Calculations on an N atom (bonded to 1 H at 1.01 Å and 2 Si at 1.72 to 1.74 Å; 3.6 Å into the amorphous Si3N4 from the interface) in a stack of SiO₂ on the Si₃N₄ substrate in model 2 with HSE06 (remark: one small model of the interface) yield a ground-state IAO charge of N of -1.04 e.

Calculations on an N atom (bonded to 1 Si at 1.88 Å, 1 Al at 1.89 Å and 2 Ga at 1.98 to 2.04 Å; 5.2 Å from the defect's centre; 0.7 Å into the Al0.25Ga0.75N from the interface at the N face (000-1) of Al0.25Ga0.75N) at an N vacancy (charge -1; 1.8 Å into the amorphous Si3N4 from the interface at the N face (000-1) of Al0.25Ga0.75N) in a stack of slab of Al₀.₂₅Ga₀.₇₅N with Si₃N₄-covered polar faces with HSE06 (remark: one small model of the interface) yield a ground-state IAO charge of N of -0.95 e.

With HSE06, we obtain for an N atom (bonded to 1 H at 1.02 Å and 2 Si at 1.74 to 1.75 Å; 2.1 Å from the defect's centre; 2.0 Å into the amorphous Si3N4 from the interface at the Ga face (0001) of GaN) at an N vacancy (charge +1; 3.7 Å into the amorphous Si3N4 from the interface at the Ga face (0001) of GaN) in a stack of slab of GaN with Si₃N₄-covered polar faces (remark: one small model of the interface; includes a wider rearrangement of the stack) a ground-state IAO charge of N of -0.99 e.